First-principles data

When Mn_i^0 in rosiaite-type manganese antimonate (27 atoms per supercell, pure elements as reference) is calculated with WC (remark: doubtful: it includes the strain energy of another functional's geometry), the E_form is 0.70 eV. When Ta_i^0 in TiTa2VC3 (space group R3m) (28 atoms per supercell, pure elements as reference) is calculated with MACE-MPA-0 (machine-learned potential), the E_form is 5.44 eV. We ran PBEsol on Tl_i^0 in Li2ThTl2S4 (space group C2/m) (36 atoms per supercell, pure elements as reference) (remark: doubtful: this method may have relaxed the cell to another structure than the given one) and found that its E_form is 1.62 eV. When V_Pt^0 in BaPt4In (space group F-43m) (24 atoms per supercell, pure elements as reference) is calculated with r2SCAN+SOC, the E_form is 1.33 eV.